{"formula": "Bi2RuFeO6", "sg": "Pmm2", "xc": "PBE", "remark": "doubtful", "total magnetic moment per atom [μB/atom]": 0.33}